Crystal, Symmetry, Functional, Remark, Formation energy [eV atom⁻¹]
SrTcO₃, C2/m, SOGGA, doubtful: it includes the strain energy of another functional's geometry, -2.12
Y₅Pd₄In, P4/mmm, rMS-RPBEl, doubtful: it includes the strain energy of another functional's geometry, -0.82
ZrIrAlGa, Cmc21, SevenNet-l3i5 (machine-learned potential), -, -0.77
Cs₂SnBr₃ClI₂, Fmm2, DFT (r2SCAN), -, -1.48
Hf₂AgS₄, Fd-3m, optB88-vdW, doubtful: it includes the strain energy of another functional's geometry, -1.50
ScTaN2O, Ima2, DFT-PBEsol, -, -1.95
Ca₄IrPt, C2/c, DFT (LDA), doubtful: it includes the strain energy of another functional's geometry, -0.54
PtNi₃Si₄, P2₁/m, r2SCAN-L, doubtful: it includes the strain energy of another functional's geometry, -0.43
RbAgCl₃, C2/c, DFT (r2SCAN), -, -1.23
Y₆GaSn₂, P-62m, optB88-vdW, doubtful: it includes the strain energy of another functional's geometry, -0.57
Y₂Sc₄Sn₃O₂, I4/mmm, r2SCAN+D3(BJ), -, -1.77
Hf₂VSe₆, R-3, MACE-MPA-0 (machine-learned potential), doubtful: it includes the strain energy of another functional's geometry, -1.09